Calculations on rhombohedral Hf2 Ni1 Sn3 (space group No. 166) with DFT-HSE06 (remark: without LO-TO splitting) yield a maximum zone-center phonon frequency (no LO-TO splitting) of 257 1/cm.
With DFT-PBEsol, we obtain for orthorhombic Au2 S2 Se1 Sn1 (space group No. 36) a transverse sound velocity v$_{t}$ of the polycrystalline aggregate of 0.975 km s⁻¹ and a Θ$_{D}$ (elastic) of 109.7 K.
With DFT-PBEsol, we obtain for monoclinic Al1 As1 Ga3 Sb3 (space group No. 6) a heat of formation of -0.15 eV per atom.
With PET-OMat-S+D3(BJ) (machine-learned potential), we obtain for tetragonal Cd1 Cu2 Se4 Si1 (space group No. 121) a polycrystalline shear modulus in the Voigt-Reuss-Hill approximation of 22.69 GPa, an aggregate Young's modulus Y (VRH) of 61.29 GPa, an elastic stiffness coefficient c$_{11}$ of 89.48 GPa, an elastic stiffness coefficient c$_{12}$ of 63.15 GPa, an elastic stiffness coefficient c$_{13}$ of 58.78 GPa and an elastic stiffness coefficient c$_{33}$ of 77.93 GPa.
Calculations on orthorhombic C4 Si3 W1 (space group No. 38) (under biaxial strain of -3% in the (001) plane) with MACE-MPA-0 (machine-learned potential) yield an E(ε) − E(0) of 18.73 meV per atom and a ⟨σ$_{∥}$⟩ (tension positive) of -9.107 GPa.
Calculations on orthorhombic Al4 As1 N1 P2 (space group No. 25) (+1% strain along the [001] axis, no transverse cell relaxation) with DFT-r2SCAN yield a lowest optical phonon frequency at Γ (imaginary shown as negative) of 104.8 1/cm.
With PET-OMAD-S (machine-learned potential), we obtain for ScZr2Mg (space group I-4m2) a bulk modulus of 74 GPa.
With SevenNet-0+D3(BJ) (machine-learned potential), we obtain for monoclinic Bi1 S1 Sb1 Se1 Te1 (space group No. 8) a bulk modulus of 37 GPa.
Calculations on CrIr3 (space group Pm-3m) with WC yield a D(E) averaged from about 0.4 eV below to about 0.4 eV above E$_{F}$ of 0.771 states/eV per atom, a spin polarization ratio near the Fermi energy of 37.12 % and a maximum local spin moment of 1.626 Bohr magnetons.
Calculations on tetragonal Ag1 Nb1 Ni2 (space group No. 123) with DFT-PBEsol yield an elastic stiffness coefficient c$_{13}$ of 160.2 GPa, an elastic stiffness coefficient c$_{33}$ of 211.3 GPa, an elastic stiffness coefficient c$_{44}$ of 89.24 GPa, a ν$_{VRH}$ of 0.370, a longitudinal sound velocity v$_{l}$ (polycrystalline) of 5.027 km s⁻¹ and a transverse sound velocity v$_{t}$ of the polycrystalline aggregate of 2.282 km s⁻¹.
Calculations on tetragonal P1 Te1 (space group No. 139) with rVV10 (remark: without LO-TO splitting) yield a maximum zone-center phonon frequency (no LO-TO splitting) of 367 1/cm.
With DFT-HSE06, we obtain for Cs2Li2Cd2Se3S (space group C2) a theoretical minimum direct energy gap of 2.754 eV.